CrMoO6Ti(210) (P42nm, #102), terminated by 3 O over 3 O, CrTiMo and 3 O, from the bulk band edges; r2SCAN+U; electron affinity χ 5.51 eV
α-Zn3(PO4)2 (C2/c), (11-2) surface, ending in Zn over ZnO2, from the bulk band edges; DFT-r2SCAN; electron affinity χ 3.51 eV
MgO3Sn2(001) (Pnma, #62), terminated by O over MgSn and, on the other side, terminated by O over Sn; DFT-r2SCAN; average surface energy 0.46 J m⁻²; isotropic part of the mean tensile surface stress 0.3 N/m
Ca2Co6P5(101) (I4/mmm, #139), terminated by Co over P, P, Co and Ca; DFT-r2SCAN; magnetization integrated within the sphere around each topmost Co atom 1.10 μ_B